| formula | system | theory | result |
|---|---|---|---|
| the second transition state in the aqueous cleavage of the Si-O bond of Si(OH)2(O⁻)-OSiH3 (a cluster model of SiO2 in an alkali) by acid hydrolysis with H3O⁺ | 3 further explicit waters, etchant at 1 mol/L, associative path; at this point: 2 H transfers | B3LYP-D4/C-PCM | Si(central)–O(leaving) bond length 1.755 Å; magnitude of the imaginary vibrational frequency 674 cm^-1 |
| first transition state in the aqueous cleavage of the Si-O bond of SiF3-OSi(NH2)3 (a cluster model of silicon oxynitride) by water | 3 further explicit waters, in pure water, associative path; at this point: Si-O forms | B3LYP-D4/C-PCM | Si(central)–O(leaving) bond length 1.571 Å; magnitude of the imaginary vibrational frequency 59 cm^-1; incipient Si–O bond length 2.808 Å; ∠(incoming group···central atom–leaving group) 79 degrees |
| second transition state in the aqueous cleavage of the Si-O bond of Si(CH3)(OH)2-OSiH3 (a cluster model of a low-k organosilicate) by HO2⁻ (keeping its O-O bond) | 3 further explicit waters, etchant at 1 mol/L, associative path; at this point: Si-O breaks | B3LYP-D4/C-PCM | Si(central)–O(leaving) bond length 2.304 Å; magnitude of the imaginary vibrational frequency 176 cm^-1 |
| second transition state in the aqueous cleavage of the Si-O bond of Si(CH2SiH3)(OH)2-OSiH3 (a cluster model of a low-k film or a silane's monolayer) by HF2⁻ | 3 further explicit waters, etchant at 1 mol/L, associative path; at this point: 3 H transfers | B3LYP-D4/C-PCM | Si(central)–O(leaving) bond length 1.678 Å; magnitude of the imaginary vibrational frequency 822 cm^-1 |
| third transition state in the aqueous cleavage of the Si-O bond of SiF3-OSiH3 (a cluster model of SiO2) by water (helped by NH3) | 3 further explicit waters, etchant at 1 mol/L, associative path; at this point: Si-O forms | B3LYP-D4/C-PCM | Si(central)–O(leaving) bond length 1.681 Å; magnitude of the imaginary vibrational frequency 74 cm^-1; incipient Si–O bond length 2.696 Å; ∠(incoming group···central atom–leaving group) 176 degrees |
| first intermediate in the aqueous cleavage of the Si-O bond of SiF3-OSiH3 (a cluster model of SiO2) by HO2⁻ (keeping its O-O bond) | 3 further explicit waters, etchant at 1 mol/L, associative path; at this point: adduct | B3LYP-D4/C-PCM | Si(central)–O(leaving) bond length 1.657 Å |
| the first transition state in the aqueous cleavage of the Si-O bond of SiF3-OSi(OH)2F (a cluster model of SiO2) by HF with H3O⁺ | 3 further explicit waters, etchant at 1 mol/L, its parts already together, associative path; at this point: Si-F forms and H transfer | B3LYP-D4/C-PCM | Si(central)–O(leaving) bond length 1.599 Å; magnitude of the imaginary vibrational frequency 200 cm^-1; incipient Si–F bond length 2.237 Å; ∠(incoming group···central atom–leaving group) 84 degrees |
| intermediate in the aqueous cleavage of the Si-O bond of Si(CH3)(OH)2-OSiH3 (a cluster model of a low-k organosilicate) by water (helped by ethylenediamine) | 3 further explicit waters, etchant at 1 mol/L, associative path; at this point: adduct | B3LYP-D4/C-PCM | Si(central)–O(leaving) bond length 1.797 Å |
| second transition state in the aqueous cleavage of the Si-O bond of Si(OH)3-OB(OH)3⁻ (a cluster model of borosilicate glass) by water (helped by H3PO4) | 3 further explicit waters, etchant at 1 mol/L, associative path; at this point: 2 H transfers | B3LYP-D4/C-PCM | Si(central)–O(leaving) bond length 1.997 Å; magnitude of the imaginary vibrational frequency 536 cm^-1 |
| gaseous Si(OMe)2⁺ | doublet, cation of: dimethoxosilicon | ωB97X-D3(BJ) | Si(center)–O(ligand) distance 1.565 Å; angle O-Si-O 117 degrees |
| intermediate in the aqueous cleavage of the Si-O bond of Si(OH)3-OSO2OH (a cluster model of SiO2 in sulfuric acid) by acid hydrolysis with H3O⁺ | 3 further explicit waters, etchant at 1 mol/L, associative path; at this point: adduct | B3LYP-D4/C-PCM | Si(central)–O(leaving) bond length 1.745 Å |
| third transition state in the aqueous cleavage of the Si-O bond of Si(OSiH3)2F-OSiH3 (a cluster model of SiO2) by HF with acetic acid | 3 further explicit waters, etchant at 1 mol/L, its parts already together, associative path; at this point: Si-O breaks | B3LYP-D4/C-PCM | Si(central)–O(leaving) bond length 2.271 Å; magnitude of the imaginary vibrational frequency 146 cm^-1 |
| first transition state in the aqueous cleavage of the Si-O bond of Si(OSiH3)2(SiH3)-OSiH3 (a cluster model of silicon's native oxide) by HF with H3O⁺ | 3 further explicit waters, etchant at 1 mol/L, its parts already together, associative path; at this point: Si-F forms and 3 H transfers | B3LYP-D4/C-PCM | Si(central)–O(leaving) bond length 1.648 Å; magnitude of the imaginary vibrational frequency 555 cm^-1; incipient Si–F bond length 1.838 Å; ∠(incoming group···central atom–leaving group) 89 degrees |
| first transition state in the aqueous cleavage of the Si-O bond of Si(NH2)(OH)2-OSiH3 (a cluster model of silicon oxynitride) by OH⁻ | 3 further explicit waters, etchant at 1 mol/L, associative path; at this point: Si-O forms and H transfer | B3LYP-D4/C-PCM | Si(central)–O(leaving) bond length 1.662 Å; magnitude of the imaginary vibrational frequency 131 cm^-1; incipient Si–O bond length 2.488 Å; ∠(incoming group···central atom–leaving group) 178 degrees |
| 1st intermediate of aq. Si-O cleavage by H2SO4 (SiF3-OSi(OH)3, cluster model for SiO2) | 3 further explicit waters, etchant at 1 mol/L, its parts already together, associative path; at this point: adduct | B3LYP-D4/C-PCM | Si(central)–O(leaving) bond length 1.631 Å |
| third transition state in the aqueous cleavage of the Si-O bond of Si(OH)3-OGe(OH)3 (a cluster model of SiGe's oxide) by acid hydrolysis with H3O⁺ | 3 further explicit waters, etchant at 1 mol/L, associative path; at this point: Si-O breaks | B3LYP-D4/C-PCM | Si(central)–O(leaving) bond length 2.240 Å; magnitude of the imaginary vibrational frequency 122 cm^-1 |
| the third transition state in the aqueous cleavage of the Si-O bond of Si(OSiH3)2(OH)-OSiH3 (a cluster model of SiO2) by acetic acid | 3 further explicit waters, etchant at 1 mol/L, associative path; at this point: Si-O breaks | B3LYP-D4/C-PCM | Si(central)–O(leaving) bond length 2.347 Å; magnitude of the imaginary vibrational frequency 106 cm^-1 |
| third transition state in the aqueous cleavage of the Si-O bond of Si(OH)F2-OSiH3 (a cluster model of SiO2) by water (helped by H3PO4) | 3 further explicit waters, etchant at 1 mol/L, associative path; at this point: H transfer | B3LYP-D4/C-PCM | Si(central)–O(leaving) bond length 1.805 Å; magnitude of the imaginary vibrational frequency 588 cm^-1 |
| third transition state in the aqueous cleavage of the Si-O bond of Si(OSiH3)2F-OSiH3 (a cluster model of SiO2) by water (helped by H3PO4) | 3 further explicit waters, etchant at 1 mol/L, associative path; at this point: H transfer | B3LYP-D4/C-PCM | Si(central)–O(leaving) bond length 1.838 Å; magnitude of the imaginary vibrational frequency 560 cm^-1 |
| the first intermediate in the aqueous cleavage of the Si-O bond of SiF3-OSi(NH2)3 (a cluster model of silicon oxynitride) by water | 3 further explicit waters, in pure water, associative path; at this point: adduct | B3LYP-D4/C-PCM | Si(central)–O(leaving) bond length 1.624 Å |
| second intermediate in the aqueous cleavage of the Si-O bond of Si(OH)3-OH by HF2⁻ | 3 further explicit waters, etchant at 1 mol/L, associative path; at this point: adduct | B3LYP-D4/C-PCM | Si(central)–O(leaving) bond length 1.816 Å; interatomic distance between Si and F in the new bond 1.729 Å; angle θ between the newly formed bond and the bond to the leaving group (LG) 179 degrees |
| third intermediate in the aqueous cleavage of the Si-O bond of SiF3-OB(OH)2 (a cluster model of borosilicate glass) by water (helped by H3PO4) | 3 further explicit waters, etchant at 1 mol/L, associative path; at this point: adduct | B3LYP-D4/C-PCM | Si(central)–O(leaving) bond length 1.954 Å |
| first intermediate in the aqueous cleavage of the Si-O bond of Si(OH)2-O in the ring Si(OH)2O(SiH2O)3 (a cluster model of SiO2) by acid hydrolysis with H3O⁺ | 3 further explicit waters, etchant at 1 mol/L, associative path; at this point: adduct | B3LYP-D4/C-PCM | Si(central)–O(leaving) bond length 1.707 Å |
| third transition state in the aqueous cleavage of the Si-O bond of SiF3-OSO2OH (a cluster model of SiO2 in sulfuric acid) by H3PO4 | 3 further explicit waters, etchant at 1 mol/L, associative path; at this point: Si-O breaks and H transfer | B3LYP-D4/C-PCM | Si(central)–O(leaving) bond length 1.935 Å; magnitude of the imaginary vibrational frequency 418 cm^-1 |
| gas-phase reaction Si(CH3)3(OCH3) + HOSiH2OSiH2OH → Si(CH3)3(OSiH2OSiH2OH) + CH3OH | second reactant: a molecular model of a pair of neighbouring silanols; surface modeled: silica | ωB97X-D3(BJ) | first reactant's reacting Si–O bond length 1.66 Å; Mayer bond order (MBO) of the reactive Si–O bond in the first reactant 1.12; Hirshfeld charge of Si in the first reactant 0.43 e; H-O distance (shorter reacting bond in the second reactant) 0.96 Å; H-O Mayer bond order (shorter reacting bond in the second reactant) 0.94; H-O distance (longer reacting bond in the second reactant) 0.97 Å |
| second intermediate in the aqueous cleavage of the Si-O bond of Si(OSiH3)3-OH (a cluster model of SiO2) by HF with HCl | 3 further explicit waters, etchant at 1 mol/L, its parts already together, associative path; at this point: adduct | B3LYP-D4/C-PCM | Si(central)–O(leaving) bond length 1.682 Å; interatomic distance between Si and F in the new bond 1.702 Å; angle θ between the newly formed bond and the bond to the leaving group (LG) 92 degrees |
| the third intermediate in the aqueous cleavage of the Si-O bond of SiF3-OSO2OH (a cluster model of SiO2 in sulfuric acid) by acid hydrolysis with H3O⁺ | 3 further explicit waters, etchant at 1 mol/L, associative path; at this point: adduct | B3LYP-D4/C-PCM | Si(central)–O(leaving) bond length 1.852 Å |
| first transition state in the aqueous cleavage of the Si-O bond of Si(OH)3-OGa(OH)2(H2O) (a cluster model of a silicate of Ga) by water (helped by H3PO4) | 3 further explicit waters, etchant at 1 mol/L, associative path; at this point: Si-O forms | B3LYP-D4/C-PCM | Si(central)–O(leaving) bond length 1.633 Å; magnitude of the imaginary vibrational frequency 135 cm^-1; incipient Si–O bond length 2.315 Å; ∠(incoming group···central atom–leaving group) 85 degrees |
| the first transition state in the aqueous cleavage of the Si-O bond of Si(OH)3-OSO2OH (a cluster model of SiO2 in sulfuric acid) by water | 3 further explicit waters, in pure water, associative path; at this point: Si-O forms | B3LYP-D4/C-PCM | Si(central)–O(leaving) bond length 1.712 Å; magnitude of the imaginary vibrational frequency 123 cm^-1; incipient Si–O bond length 2.327 Å; ∠(incoming group···central atom–leaving group) 175 degrees |
| second intermediate in the aqueous cleavage of the Si-O bond of Si(OSiH3)(OH)F-OSiH3 (a cluster model of SiO2) by water | 3 further explicit waters, in pure water, associative path; at this point: adduct | B3LYP-D4/C-PCM | Si(central)–O(leaving) bond length 1.851 Å |
| fourth transition state in the aqueous cleavage of the Si-O bond of SiF3-OB(OH)3⁻ (a cluster model of borosilicate glass) by HF with H3O⁺ | 3 further explicit waters, etchant at 1 mol/L, its parts already together, associative path; at this point: H transfer | B3LYP-D4/C-PCM | Si(central)–O(leaving) bond length 1.894 Å; magnitude of the imaginary vibrational frequency 566 cm^-1 |
| first transition state in the aqueous cleavage of the Si-O bond of Si(OSiH3)2(OH)-OSiH3 (a cluster model of SiO2) by NH2OH (by its O) | 3 further explicit waters, etchant at 1 mol/L, associative path; at this point: Si-O forms | B3LYP-D4/C-PCM | Si(central)–O(leaving) bond length 1.636 Å; magnitude of the imaginary vibrational frequency 86 cm^-1; incipient Si–O bond length 2.320 Å; ∠(incoming group···central atom–leaving group) 79 degrees |